DFT results

DFT-LDA predicts that Sr4SeSBr4 (No. 12) (remark: doubtful) has a me* of 0.70 m0.

HSE06+D3(BJ) predicts that MgZnI3Br (No. 1) has a me* of 0.33 m0.

DFT-LDA predicts that YInAl2N4 (No. 82) has a me* of 0.25 m0.

DFT-LDA predicts that SbAsO4 (No. 88) has a me* of 0.57 m0.

AM05 predicts that LiInS2 (No. 140) has a me* of 0.27 m0.

MVS gives ZnHfN2 (No. 122) a me* of 0.60 m0.

DFT-LDA predicts that Y2Cl2I3Br (No. 1) (remark: doubtful) has a me* of 1.13 m0.

rSCAN predicts that Al5Bi2As2Sb (No. 160) (remark: doubtful: the gap is so narrow that the bands may be inverted) has a me* of 0.07 m0.

MS0 gives Hf3TiSe8 (No. 1) a me* of 0.96 m0.

r2SCAN meta-GGA gives MgBeSe2 (No. 8) (remark: doubtful) a me* of 0.42 m0.

vdW-DF3-opt2 predicts that RbBaCO3F (P-6m2) has a me* of 0.57 m0.

AM05 gives BaCa3SbTe2Cl (No. 71) (remark: doubtful) a me* of 0.34 m0.